Simulation summary

[DFT (r2SCAN)] amorphous InGaZnO4 (a-InGaZnO4), Ga atom (bonded to 5 O; 3.37 Å from the defect) at interstitial H (charge -1; as a hydroxyl; nearest metals Zn at 2.4 Å, Ga at 2.7 Å, In at 2.8 Å, In at 2.9 Å and Zn at 3.3 Å) (remark: not checked against measurements; a learned potential made the glass; metals trap two of the electrons, and in HSE06 such forms are almost never as stable as charge +1; includes a lasting rearrangement of the glass; without the cell's charged background, about 0.2 eV higher per unit of positive charge; with the core hole its sign may differ): initial-state Ga 1s binding-energy shift (relative to its element's mean in the defect-free film) = 0.16 eV, initial-state Ga 1s binding-energy shift (relative to the same atom without the defect) = -0.10 eV